Computed values

compound & symmetry & functional & reflectivity at 58.4 nm (TDDFT) [%] & reflectivity at 30.4 nm (TDDFT) [%] & TDDFT absorption depth at 58.4 nm [nm] & TDDFT absorption depth at 30.4 nm [nm] \\
\hline
monoclinic Ca₄MnO₅ & C2/m, No. 12 & DFT (LDA) & 2.3 & 2.68 & 15.8 & 14.8 \\
monoclinic GeNb₂O₇ & C2/c, No. 15 & DFT (LDA) & 12.3 & 1.46 & 6.9 & 10.7 \\
orthorhombic TaCoP & Pnma, No. 62 & DFT (LDA) & 37.7 & 1.75 & 7.1 & 9.5 \\
SrCo2ThO6 & P1 & DFT (LDA) & 9.4 & 2.35 & 6.9 & 13.7 \\